Within r²SCAN, Ti segregated at the Σ3 (112)[1-10] symmetric tilt grain boundary in fcc Cu (one impurity atom per 0.63 nm²) (remark: not checked against measurements) is found to have a ΔE_seg,FS from substitutional bulk Cu, solute in as-cleaved position, negative if bound of 0.12 eV.